Simulation summary

We ran r²SCAN on monoclinic Au2Hg3Y2 in C2/m and found that its mass density is 12.23 g/cc, its mean nearest-neighbour (NN) spacing is 2.903 Å, its cell parameter a is 9.935 Å, its lattice constant b is 4.550 Å, its unit cell dimension c is 7.389 Å and its β angle of the conventional unit cell is 107.5 deg.